First-principles data

OFR2 predicts that V3ScO6 (space group R3, #146) (remark: doubtful: it includes the strain energy of another functional's geometry) has an energy relative to the composition-weighted average of V2O3 and Sc2O3 in their R-3c forms of 21.39 meV/atom.